DFT results

Task: estimate the vdW-DF-cx result for a neutral tin-on-platinum antisite defect in Ta₆PtSn (Pm-3) (32-atom cell, chemical potentials of the pure elements) (remark: doubtful: it includes the strain energy of another functional's geometry).
Answer: formation enthalpy 1.10 eV